Simulation summary

Task: estimate the HSE06 with spin-orbit coupling result for Pt2NaSe3 (P63mc).
Answer: band gap with spin-orbit coupling in HSE06 1.57 eV, spin splitting at the valence edge in HSE06 92 meV, Rashba coefficient of the valence edge in HSE06 0.50 eV Å, share of the valence edge's spins on one axis in HSE06 100 %, overall share of the valence edge's spins on one axis in HSE06 50 % and spin splitting at the conduction edge in HSE06 0.000 meV

Task: estimate the PBEsol result for GaNiGe (F-43m).
Answer: energy of formation -0.33 eV per atom